First-principles data

According to PBEsol on rescaled r²SCAN geometries, a Cl interstitial defect (Clᵢ) in titanium disilicide (Cmcm) (at 1 bar Cl₂, assuming no compound formation) (remark: not checked against measurements) has a common logarithm of the equilibrium Cl-to-host atom ratio in solid solution at 100 °C of -81.4, a common logarithm of the equilibrium Cl-to-host atom ratio in solid solution at 400 °C of -47.5 and a common logarithm of the equilibrium Cl-to-host atom ratio in solid solution at 800 °C of -31.7. According to HSE06 ΔSCF on r²SCAN+rVV10 geometries, an O atom (bonded to H and C) of intact adsorbed acetic acid on clean (101̄0) surface of β-Si₃N₄ (adsorption density 0.76 nm⁻²) (remark: not checked against measurements; at best metastable, as a reacted form is lower; a bond of the surface opens) has an O 1s core-electron binding energy shift (ΔCEBE) relative to the O with bonded neighbours H and C in AcOH vapour of -2.08 eV. At the r²SCAN on r²SCAN+rVV10 geometries level, a C atom (in C16H41HfN4; bonded to 2 H, N and C; one of 8 alike) of reacted Hf(NEt2)4 (turned into C16H41HfN4 (with H from the slab, on O)) on hydroxylated m-ZrO₂(1̄11) at a bridging OH coverage of 4.5 nm⁻² (adsorption density 0.56 nm⁻²) (remark: other products may be lower) shows a Q_Bader of C (ground state) of 0.39 e, a final-state Bader charge of C, including the core-hole charge of -0.74 e, a change in adsorbate Bader electron population from the ground state to the core-hole state (overestimates electron transfer) of 0.07 and a range of initial-state C 1s core-level shifts among like atoms (max − min) of 0.77 eV. According to HSE06 ΔSCF on r²SCAN geometries, S on O's site next to Zn on Ga's site in β-Ga2O3 (C2/m) (charge +3, on the Ga site with 6 O at 1.94 to 2.08 Å and the O site with 4 Ga at 1.87 to 2.07 Å, atom: S with 2 O at 1.59 Å, 1 Zn at 2.31 Å and 1 Ga at 2.45 Å, part of the defect) (remark: such values missed their lab check, which had only other elements) has a ΔEB(S 2p) relative to S_O (q = 0) of 5.85 eV. According to binary-encounter-Bethe (BEB) theory on G0W0 levels//ωB97X-D3(BJ), gaseous Y(OMe) (name: methoxoyttrium) (remark: not checked against measurements) has a 8 eV total electron ionisation (EI) cross-section of 1.88 Å², a 10 eV total electron ionisation (EI) cross-section of 3.32 Å², a 12 eV total electron ionisation (EI) cross-section of 4.53 Å², a 15 eV total electron ionisation (EI) cross-section of 5.99 Å², a 20 eV total electron ionisation (EI) cross-section of 8.01 Å² and a 30 eV total electron ionisation (EI) cross-section of 10.1 Å². At the r²SCAN+rVV10 level, a neutral Te atom on Si's site in clean Si(001)-2×1, with its top two layers of Ge (2.36 nm² cell) (remark: this method missed its lab check; includes a rearrangement of the surface; may include the trapping of the dopant's carrier) shows a third-layer segregation energy under a dimer row, referenced to the ninth layer, negative if favourable of -1.26 eV. At the r2SCAN level, an In atom (with a share of the trapped electrons; neighbours O at 2.15, 2.20, 2.33 and 2.57 Å; nearest metal In at 2.88 Å; 3.06 Å from the defect) at interstitial H (charge -1; as a hydroxyl; nearest metals Ga at 2.4 Å, Ga at 2.8 Å, Zn at 2.8 Å, In at 2.9 Å and In at 3.1 Å) in In-Ga-Zn oxide (amorphous, 2:3:1 metal atomic ratio) (remark: such values missed their lab check, which had only other elements; a learned potential made the glass; it may ionize in a larger cell; metals trap two of the electrons, and in HSE06 such forms are almost never as stable as charge +1; includes a lasting rearrangement of the glass) shows a ¹¹⁵In C_Q of 187 MHz and an EFG asymmetry parameter η of 0.75. According to r2SCAN, a missing Ti atom (VTi) in anatase titania (I4₁/amd) (spin-polarized, total moment 1 μB at charge state -3 and 0 μB at charge state -4) (remark: one charge is never the lowest (negative U); from an extrapolated curve; such barriers missed their lab check, and real ones can be far lower) has a Marcus barrier for electron capture in charge state -3 of 0.23 eV. According to LAK on r²SCAN geometries, an O atom (bonded to 1 In and 3 Zn; 3.45 Å from the defect) at interstitial H (charge +1; as a hydroxyl; nearest metals Ga at 2.4 Å, In at 2.5 Å, Zn at 2.6 Å, Zn at 2.7 Å and In at 3.2 Å) in In-Ga-Zn oxide (amorphous, 2:1:3 metal atomic ratio) (remark: such values missed their lab check; a learned potential made the glass; includes a lasting rearrangement of the glass) has a ¹⁷O quadrupolar coupling constant C_Q of 2.75 MHz. At the r2SCAN level, a Zn atom (bonded to 4 O; 3.99 Å from the defect) at an O vacancy (charge 0; the missing O was bonded to 1 In, 1 Ga and 2 Zn; nearest metals In at 1.5 Å, Zn at 1.8 Å, Ga at 2.0 Å, Zn at 2.5 Å and Ga at 3.6 Å) in In-Ga-Zn oxide (amorphous, 1:3:2 metal atomic ratio) (remark: not checked against measurements; a learned potential made the glass; with the core hole its sign may differ) shows an initial-state ΔBE(Zn 1s) vs. the Zn mean in the defect-free film of -0.48 eV and an initial-state Zn 1s core-level shift (CLS) from the same atom's binding energy in the pristine structure of -0.02 eV. At the r2SCAN level, an O atom (bonded to 3 In and 1 Ga; 3.75 Å from the defect) at an O vacancy (charge +2; the missing O was bonded to 2 In and 1 Ga; nearest metals Ga at 2.0 Å, In at 2.1 Å, In at 2.5 Å, In at 3.0 Å and In at 3.2 Å) in amorphous ternary oxide containing indium and gallium in a mole ratio of 1 to 2 (remark: not checked against measurements; a learned potential made the glass; without the cell's charged background, about 0.2 eV higher per unit of positive charge; with the core hole its sign may differ) shows an initial-state ΔBE(O 1s) vs. the O mean in the defect-free film of 0.43 eV and an initial-state O 1s core-level shift (CLS) from the same atom's binding energy in the pristine structure of 0.51 eV. At the r²SCAN+rVV10 level, a surface Ru atom (bonded to 9 Ru, and to Ti of the adsorbate; level with the adsorbate-free surface's top heavy atom) beside intact adsorbed TiI4 on pristine ruthenium (0001) substrate (adsorption density 0.99 nm⁻²) (remark: partly dissociated, with a bond stretched by over 18%; at best metastable, as a reacted form is lower) shows a d_min(Ru–Ru) of 2.60 angstrom, a d_max(Ru–Ru) of 2.74 angstrom and a r(Ru_surf–Ti_ads) of 2.15 angstrom. According to HISS, S incorporated on the O sublattice complexed with Zr incorporated on the Si sublattice (SO–ZrSi) in α-quartz silicon dioxide (total magnetic moment 1 μB for q = +3 and 0 μB for q = +2, metastable configuration at q = +3) (remark: it has rearranged away from the named sites; an unsure charge correction; such values missed their lab check) has a PL band width W(0 K) for electron capture by the +3 state of 0.66 eV. At the r²SCAN on HSE06 geometries level, Mo incorporated on the Zn sublattice (MoZn) in zinc(II) oxide (charge +2, spin 1, about C3v symmetry, nucleus: O with 4 Zn at 1.92 to 1.99 Å, 4.35 Å from the atom with the most spin, mean of 6 alike) shows a ¹⁷O quadrupolar coupling constant CQ of -0.55 MHz and a spin density integrated over the atom's Voronoi cell of 0.002 electrons. According to HSE06 ΔSCF on r²SCAN+rVV10 geometries, a surface Al atom (bonded to 3 O, and to Cl of the adsorbate; 0.5 Å above the adsorbate-free surface's top heavy atom; one of 2 alike) beside reacted SiCl2 (split into Si (on O) and 2 × Cl (on Al)) on bare α-Al2O3(0001) (coverage 0.73 per nm²) (remark: its lab check passed, but had no case like this; its calibration, in a metal, may not carry over; other products may be lower) has a binding energy Eb of the aluminum 2p3/2 level with respect to the vacuum level of the surface without adsorbates (calibrated to one measured line) of 78.28 eV. According to PBEsol (partly with r²SCAN force constants) + T-matrix and Boltzmann transport, Cr incorporated on the In sublattice (CrIn) in indium(III) arsenide (charge state +1, 2 unpaired electrons, free-carrier scattering neglected, defect concentration 1 × 10²⁰ cm⁻³) (remark: the same calculation in r2SCAN missed its lab check on dopants that give free carriers; the defect's scattering is probably a little low; leaves out scattering by the defect's spin or reorientation; the host's gap nearly or wholly closes in this functional; sensitive to a small gap between the defect's levels) has an average inverse phonon lifetime due to defects at 0.5 THz of 0.17 ns⁻¹, an average inverse phonon lifetime due to defects at 1 THz of 5.4 ns⁻¹, an average inverse phonon lifetime due to defects at 1.5 THz of 41 ns⁻¹ and an average inverse phonon lifetime due to defects at 2 THz of 67 ns⁻¹.